Calculated properties

EAM (force field) gives TiW2 in I4/mmm a relative total energy (P-3m1 phase taken as zero) of 24.14 meV atom⁻¹.
PET-MAD-S 1.6 (machine-learned potential) predicts that lanthanum oxide in R-3 has a relative total energy (P-3m1 phase taken as zero) of 102.4 meV atom⁻¹.
RPA@r2SCAN predicts that ScAgTe2 in R3m has a relative total energy (P-3m1 phase taken as zero) of 2.08 meV atom⁻¹.
HSE06+D3(BJ) gives tetragonal germanium phosphide in I4mm (remark: doubtful: it includes the strain energy of another functional's geometry) a relative total energy (P-3m1 phase taken as zero) of 16.15 meV atom⁻¹.